DFT results

ZnMnScS4 [Imma], at 600 K | DFT (r2SCAN) (remark: metallic, and in good metals electrons carry most of the heat; the lattice part leaves out scattering by electrons, so may be too high) | κL,a 2.9 W/m-K | lattice thermal conductivity κl in the b direction 2.6 W/m-K | phonon thermal conductivity parallel to c 2.6 W/m-K
yttrium(III) telluride [C2/m, #12], temp. 300 K | r2SCAN+rVV10 | κL,a 3.6 W/m-K | lattice thermal conductivity κl in the b direction 3.3 W/m-K | phonon thermal conductivity parallel to c 3.1 W/m-K
Dy₂Cu(SO₄)₂(TeO₃)₂ [P-1, #2], temp. 600 K | DFT (r2SCAN) | κL,a 1.6 W/m-K | lattice thermal conductivity κl in the b direction 1.1 W/m-K | phonon thermal conductivity parallel to c 1.2 W/m-K
Sn₂Te₅ (tin telluride) [C2/m, #12], temp. 300 K | r2SCAN+rVV10 | κL,a 0.58 W/m-K | lattice thermal conductivity κl in the b direction 1.7 W/m-K | phonon thermal conductivity parallel to c 0.59 W/m-K
LiSmO2 [P21/c], at 300 K | DFT (r2SCAN) | phonon thermal conductivity (κph) 2.6 W/m-K | isotope-pure lattice thermal conductivity (LTC) 2.6 W/m-K | phonon thermal conductivity κph in grains of size 100 nm 2.1 W/m-K | lattice component of thermal diffusivity 0.94 mm²/s | CV/V 2.78 MJ/(m³ K) | heat-capacity-weighted relative anharmonic linewidth (% of phonon frequency) 7.7
CaMg₁₄CoO₁₆ (calcium magnesium cobalt oxide) [P4/mmm, #123], temp. 600 K | r2SCAN+U | κL,a 10 W/m-K | lattice thermal conductivity κl in the b direction 10 W/m-K | phonon thermal conductivity parallel to c 9.5 W/m-K
CASN [P2₁, #4], temp. 600 K | DFT (r2SCAN) | phonon thermal conductivity (κph) 9.9 W/m-K | isotope-pure lattice thermal conductivity (LTC) 9.9 W/m-K | phonon thermal conductivity κph in grains of size 100 nm 5.9 W/m-K | lattice component of thermal diffusivity 3.2 mm²/s | CV/V 3.09 MJ/(m³ K) | heat-capacity-weighted relative anharmonic linewidth (% of phonon frequency) 1.8
β-nickel oxalate, temp. 300 K | r2SCAN+U | κL,a 13 W/m-K | lattice thermal conductivity κl in the b direction 5.2 W/m-K | phonon thermal conductivity parallel to c 7.0 W/m-K
SnTeSe₄ [P2/m, #10], temp. 300 K | r2SCAN+rVV10 | phonon thermal conductivity (κph) 3.8 W/m-K | isotope-pure lattice thermal conductivity (LTC) 3.8 W/m-K | phonon thermal conductivity κph in grains of size 100 nm 2.6 W/m-K | lattice component of thermal diffusivity 2.6 mm²/s | CV/V 1.47 MJ/(m³ K) | heat-capacity-weighted relative anharmonic linewidth (% of phonon frequency) 2.8
CsYZnSe₃ (cesium yttrium zinc selenide) [Cmcm, #63], temp. 600 K | r2SCAN+rVV10 | phonon thermal conductivity (κph) 0.83 W/m-K | isotope-pure lattice thermal conductivity (LTC) 0.84 W/m-K | phonon thermal conductivity κph in grains of size 100 nm 0.73 W/m-K | lattice component of thermal diffusivity 0.60 mm²/s | CV/V 1.39 MJ/(m³ K) | heat-capacity-weighted relative anharmonic linewidth (% of phonon frequency) 4.6
BeB₂C₂ [Pmmn, #59], temp. 300 K | DFT (r2SCAN) | phonon thermal conductivity (κph) 120 W/m-K | isotope-pure lattice thermal conductivity (LTC) 130 W/m-K | phonon thermal conductivity κph in grains of size 100 nm 50 W/m-K | lattice component of thermal diffusivity 52 mm²/s | CV/V 2.37 MJ/(m³ K) | heat-capacity-weighted relative anharmonic linewidth (% of phonon frequency) 0.43
Sr3InP3 [Pnma], at 600 K | r2SCAN+rVV10 | κL,a 0.76 W/m-K | lattice thermal conductivity κl in the b direction 1.6 W/m-K | phonon thermal conductivity parallel to c 0.94 W/m-K
Ca2Hf3O8 [C2/m], at 600 K | DFT (r2SCAN) | phonon thermal conductivity (κph) 3.5 W/m-K | isotope-pure lattice thermal conductivity (LTC) 3.5 W/m-K | phonon thermal conductivity κph in grains of size 100 nm 2.6 W/m-K | lattice component of thermal diffusivity 1.3 mm²/s | CV/V 2.75 MJ/(m³ K) | heat-capacity-weighted relative anharmonic linewidth (% of phonon frequency) 4.1
ZnNiFe4O8 [R3m], at 300 K | r2SCAN+U | phonon thermal conductivity (κph) 21 W/m-K | isotope-pure lattice thermal conductivity (LTC) 21 W/m-K | phonon thermal conductivity κph in grains of size 100 nm 8.5 W/m-K | lattice component of thermal diffusivity 6.9 mm²/s | CV/V 3.02 MJ/(m³ K) | heat-capacity-weighted relative anharmonic linewidth (% of phonon frequency) 1.5
half-Heusler ScNiBi, temp. 300 K | DFT (r2SCAN) | phonon thermal conductivity (κph) 11 W/m-K | isotope-pure lattice thermal conductivity (LTC) 11 W/m-K | phonon thermal conductivity κph in grains of size 100 nm 6.4 W/m-K | lattice component of thermal diffusivity 5.8 mm²/s | CV/V 1.96 MJ/(m³ K) | heat-capacity-weighted relative anharmonic linewidth (% of phonon frequency) 0.51
zinc silicate phase II, temp. 300 K | DFT (r2SCAN) | κL,a 10 W/m-K | lattice thermal conductivity κl in the b direction 10 W/m-K | phonon thermal conductivity parallel to c 11 W/m-K